{"formula": "InGaZnO4 (space group R3m) doped with 3.1×10²¹ cm⁻³ Se on 6.25% of the O sites", "case": "crystal with Ga and Zn in separate layers, periodic array of neutral dopants, site beside 1 Ga and 3 Zn, at the undoped r2SCAN lattice, site symmetry 3m, no spin-orbit coupling", "xc": "r2SCAN", "remark": "not checked against measurements; another form is close in energy, and other methods may prefer it", "number of delocalized host-band carriers per dopant atom": 0.00}
{"formula": "the gas-phase dissociative ionization e⁻ + V(OMe)3 → V(OMe)2⁺ + OCH3 + 2 e⁻", "xc": "PBE0-D3(BJ)//ωB97X-D3(BJ)", "remark": "not checked against measurements", "0 K thermochemical limit for the reaction [eV]": 10.34}
{"formula": "α-cristobalite SiO2(101) with 4.9 single silanols per nm²", "case": "reaction O-AlMe2* + H → O-AlMe(CH2)* + H2 (hydrogen abstraction by a radical; following O-H* + AlMe3 → O-AlMe2* + CH4; the grafted Al is bonded to one O and one OH of the surface), 1.63 nm² cell", "xc": "r2SCAN+rVV10", "remark": "not checked against measurements", "adsorption energy before reaction, E(adsorbed) − E(separated) [eV]": -0.09, "energy change on going from the separated reactants to the separated products [eV]": -0.27, "reaction energy ΔE, separated reactants → adsorbed products (before desorption) [eV]": -0.34, "energy needed to release the adsorbed product into the gas phase [eV]": 0.07}
{"formula": "MoCp2Cl2 adsorbed on Mo(110)", "xc": "detailed balance with unit sticking on optB88-vdW//rev-vdW-DF2", "remark": "the same calculation in rev-vdW-DF2 missed its lab check on binding energies; some starts fell apart, so it may be short-lived", "desorption rate constant at 200 °C, log10(k/s⁻¹)": -16.6, "desorption rate constant at 300 °C, log10(k/s⁻¹)": -10.6, "desorption rate constant at 400 °C, log10(k/s⁻¹)": -6.4}
{"formula": "clean copper (111) surface", "case": "Hf(NO3)4 adsorbed on a full inhibitor layer of acetic acid (bound by AcOH → C2H3O2* + ½ H2; 6.7 per nm²), at a gas pressure of 10 Pa, in a 1.48 nm² simulation cell", "xc": "transition-state theory on r2SCAN+rVV10", "remark": "not checked against measurements; the adsorbed precursor has a lower state, perhaps behind a barrier; with estimated vibrations", "log₁₀ of the equilibrium fractional surface coverage of the undissociated molecule at 250 °C, reactions excluded": -8.6}
{"formula": "amorphous InGaZnO4 of low density (5.53 g/cm³)", "case": "In atom (neighbours O at 2.06, 2.11, 2.17 and 2.18 Å; nearest metal Ga at 3.01 Å; 1.95 Å from the defect) at an O vacancy (charge +1; the missing O was bonded to 3 In; nearest metals In at 1.9 Å, In at 2.0 Å, In at 2.6 Å, Ga at 2.9 Å and In at 3.1 Å)", "xc": "LAK on r2SCAN geometries", "remark": "not checked against measurements; a learned potential made the glass; the isotropic part lacks core polarization; this form is never the stable one in HSE06", "A_iso(¹¹⁵In) [MHz]": 1382, "smallest-magnitude principal value of the ¹¹⁵In hyperfine tensor [MHz]": 1319, "¹¹⁵In hyperfine coupling tensor principal component (intermediate in magnitude) [MHz]": 1324, "¹¹⁵In hyperfine interaction along the principal axis of strongest coupling [MHz]": 1503}
{"formula": "a-InGaZnO (In:Ga:Zn = 3:1:2)", "case": "In atom (with a share of the trapped electrons; neighbours O at 2.15, 2.20, 2.24, 2.25 and 2.27 Å; nearest metal In at 3.13 Å; 1.78 Å from the defect) at an O vacancy (charge 0; the missing O was bonded to 3 In; nearest metals In at 1.8 Å, In at 1.8 Å, In at 2.1 Å, Ga at 3.6 Å and Zn at 3.7 Å)", "xc": "LAK ΔSCF on r2SCAN geometries", "remark": "not checked against measurements; a learned potential made the glass", "In 3d core-level binding energy shift relative to the In average in the defect-free film [eV]": -0.08}
{"formula": "O vacancy near the interface of SiO2 on relaxed Si0.25Ge0.75(001)", "case": "0.1 Å into the Si0.25Ge0.75 from interface 1, total charge 0, reaction: Si-Si + H2 → Si-H + H-Si", "xc": "HISS", "remark": "one path at one site in one model; not checked against measurements", "ETS − E(site⁰) − E(H2, gas) [eV]": 2.42, "EFS − E(site⁰) − E(H2, gas) [eV]": 0.44}
{"formula": "isolated system of one neutral silver atom and one neutral iridium atom", "case": "vs. Ecm, classical scattering on the repulsive part of V(r), lowest state found", "xc": "scalar-relativistic CCSD(T)", "remark": "not checked against measurements", "momentum-transfer cross section at 100 eV [Å²]": 5.33, "momentum-transfer cross section at 300 eV [Å²]": 3.49}
{"formula": "amorphous Si3N4 with 4.3 NH2 and 4.3 NH per nm²", "case": "Cl atom (no bond to the surface; accepting 3 H bonds from N) of reacted HCl (split into Cl (with no bond to the surface) and H (on N)), coverage 0.86 per nm²", "xc": "r2SCAN+rVV10", "remark": "one small patch, and a learned potential made the glass; the surface is metastable, as it has a lower form; other products may be lower", "shortest H-bond length H···A (accepted from N) [Å]": 2.10, "height z (z = 0 at the top heavy atom of the adsorbate-free surface) [Å]": 0.6}
{"formula": "a-InGaZnO (In:Ga:Zn = 1:3:6)", "case": "Ga atom (bonded to 4 O; 2.78 Å from the defect) at interstitial H (charge +1; as a hydroxyl; nearest metals Zn at 2.5 Å, Zn at 2.7 Å, In at 2.7 Å, Zn at 2.7 Å and Ga at 2.8 Å)", "xc": "LAK on r2SCAN geometries", "remark": "such values missed their lab check; a learned potential made the glass; includes a lasting rearrangement of the glass", "⁷¹Ga quadrupolar coupling constant C_Q [MHz]": 21.8}
{"formula": "Mo interstitial in a-Ni60Nb40", "case": "inserted into the largest voids, then relaxed, average over sites", "xc": "r2SCAN", "remark": "this method missed its lab check; a learned potential made the glass; some hops end in hardly any well; single hops understate the barrier to diffusion", "min Em (single hop) [eV]": 1.60}
{"formula": "gaseous In(iPr)3", "case": "name: triisopropylindium", "xc": "binary-encounter-Bethe (BEB) theory on Hartree-Fock orbitals with an ωB97M-V threshold", "remark": "not checked against measurements", "peak electron-impact total ionization cross section (TICS) [Å²]": 29.3, "incident electron energy at maximum ionization cross section [eV]": 74}
{"formula": "orthorhombic (Pca2_1) Hf0.5Zr0.5O2(001) ferroelectric capacitor with W(110) electrodes at zero bias", "case": "8 cation layers thick, ordered alloy, bcc W strained to match the film, abrupt single-domain model, polarization referenced to cubic fluorite, top interface with all outermost cations replaced by La and 1/2 O removed per outermost cation, polarization pointing away from that interface", "xc": "RPBE on r2SCAN+rVV10 geometries", "remark": "not checked against measurements", "out-of-plane internal field E_int in the film (positive if parallel to the polarization) [MV/cm]": -1.9}
{"formula": "monoclinic HfO2", "sg": "P21/c", "case": "Ag on Hf's site", "xc": "r2SCAN", "silver Bader net charge at a total defect charge of +1 [e]": 1.52, "silver Bader net charge at a total defect charge of 0 [e]": 1.39, "silver Bader net charge at a total defect charge of -1 [e]": 1.24, "silver Bader net charge at a total defect charge of -2 [e]": 1.04, "silver Bader net charge at a total defect charge of -3 [e]": 0.69}
{"formula": "a-InGaZnO (In:Ga:Zn = 3:1:1)", "case": "In atom (with a share of the trapped electrons; neighbours O at 2.04, 2.15, 2.19 and 2.53 Å; nearest metal Ga at 2.67 Å; 2.87 Å from the defect) at an O vacancy holding one H (charge -1; as H on metal; the missing O was bonded to 3 In and 1 Ga; nearest metals Ga at 1.7 Å, In at 2.4 Å, In at 2.6 Å, In at 2.9 Å and In at 3.4 Å)", "xc": "r2SCAN", "remark": "such values missed their lab check, which had only other elements; a learned potential made the glass; it may ionize in a larger cell; metals trap two of the electrons, and in HSE06 such forms are almost never as stable as charge +1; includes a lasting rearrangement of the glass", "¹¹⁵In quadrupolar coupling constant C_Q [MHz]": 263, "quadrupole asymmetry parameter η": 0.80}
{"formula": "C6H6 adsorbed on Ir(211)", "xc": "r2SCAN+rVV10//rev-vdW-DF2", "remark": "the same calculation in rev-vdW-DF2 missed its lab check", "adsorption energy (negative values indicate binding) [eV]": -3.14, "energy of formation from CH4(g) and H2(g) [eV]": 4.13}
{"formula": "Si at the coincidence interface of Ru(0001) with N-terminated wurtzite AlN(000-1)", "case": "one solute atom per 0.76 nm², matched at 4:3 surface cells, rotated by 30°, AlN strained by 0.5% and 0.5%", "xc": "PBEsol", "remark": "the same calculation in r2SCAN missed its lab check; an idealized interface, with no sites tried inside the AlN; includes a transfer of charge that parted faces wouldn't have", "Rice-Wang strengthening energy per solute atom (positive = strengthening, negative = embrittling), solute remaining on the AlN surface [eV]": -3.04}
{"formula": "elementary step *Al(CH3CH(CH2)CH3)2Br → *Al(CH3CH(CH2)CH3)Br + *CH3CH(CH2)CH3 over the Al-terminated Al3Ti (110) facet", "xc": "r2SCAN+rVV10//rev-vdW-DF2", "remark": "this method puts whole depositions too far uphill", "reaction energy at infinite separation of the adsorbed species [eV]": -0.18}
{"formula": "CH3CHCH2 adsorbed on Si-terminated NbSi2(10-12)", "xc": "detailed balance with unit sticking on r2SCAN+rVV10//rev-vdW-DF2", "remark": "the same calculation in rev-vdW-DF2 missed its lab check on binding energies", "desorption rate constant at 200 °C, log10(k/s⁻¹)": 4.9, "desorption rate constant at 300 °C, log10(k/s⁻¹)": 7.2, "desorption rate constant at 400 °C, log10(k/s⁻¹)": 8.7}
{"formula": "Si2N2O", "sg": "#36", "case": "N–H complex (N_O–H_i), charge -1, spin 1/2, about Cs symmetry, nucleus: Si with 1 O at 1.63 Å and 3 N at 1.71 to 1.73 Å, 3.02 Å from the atom with the most spin, mean of 2 alike", "xc": "r2SCAN on HSE06 geometries", "remark": "this charge is never the stable one; the isotropic part lacks core polarization", "isotropic part of the ²⁹Si hyperfine tensor [MHz]": -54.1, "anisotropic ²⁹Si hyperfine constant b (A∥ = a + 2b) [MHz]": -2.31}
{"formula": "F⁻-induced Si–Si bond scission in the silicon model cluster SiH2(OH)–SiH(SiH3)2 in water", "case": "associative pathway, 3 additional explicit waters, etchant concentration 1 mol/L", "xc": "B3LYP-D4/C-PCM", "remark": "this method missed its lab check", "free-energy increase ΔG at 25 °C between the two states identified by ωB97M-V as setting the barrier [kJ mol⁻¹]": 53.5}
{"formula": "TiN (100), bare", "case": "MoO2Cl2 adsorbed on a full inhibitor layer of hexamethyldisilazane (bound by SiMe3(NHSiMe3) → Si2C6H18N* + ½ H2; 1.7 per nm²), 1.78 nm² of surface per supercell", "xc": "rev-vdW-DF2//r2SCAN+rVV10", "remark": "not checked against measurements; its electronic state is in doubt", "E_ads of the molecule (negative = bound) [eV]": -3.02}
{"formula": "breaking of the In–O bond in the In2O3 model compound In(OH)2(H2O)-OIn(OH)2(H2O) by the HO2⁻ ion (its O–O bond remaining unbroken) under aqueous conditions", "case": "3 added explicit waters, c(etchant) = 1 mol/L, via initial addition of the new group to the metal", "xc": "ωB97M-V/C-PCM//B3LYP-D4", "remark": "this method missed its lab check; includes the metal's uptake of water; the metal may hold too few waters; forms with a further bridge, which can be much lower, were left out", "free energy of the pre-reaction complex with respect to the isolated reactants at 25 °C [kJ mol⁻¹]": -94.7, "Gibbs energy change at 25 °C from the separated reactants to the first intermediate (bond uncleaved, metal bearing a new group other than water) [kJ mol⁻¹]": -94.6, "relative Gibbs energy of TS2 (2 H transfers, 25 °C, separated reactants = 0) [kJ mol⁻¹]": -86.3, "G_rel of intermediate 2 after coordination of a new non-water ligand to the metal and before bond cleavage (25 °C, reference: separated reactants) [kJ mol⁻¹]": -104.6, "Gibbs energy ΔG of the In–O bond-breaking transition state TS3 at 25 °C referenced to infinitely separated reactants [kJ mol⁻¹]": -58.5, "Gibbs free energy change from the separated reactants to the product complex at 25 °C [kJ mol⁻¹]": -64.7}